DFT results

- hydroxylated monoclinic ZrO2(-111), with 4.5 bridging OH per nm², Cl atom (bonded to B, and to Zr of the surface; one of 2 alike) of intact adsorbed BCl3, coverage 0.75 per nm²: r²SCAN on r²SCAN+rVV10 geometries (remark: a bond of the surface opens) ground-state q_Bader(Cl) -0.71 e, Bader charge of Cl with the core hole (hole charge included) 0.02 e, screening electrons gained by the adsorbate with the core hole (Bader count, which overstates charge transfer) 0.17, range (max − min) of Cl 2p3/2 shifts over like atoms in the initial-state approximation 0.19 eV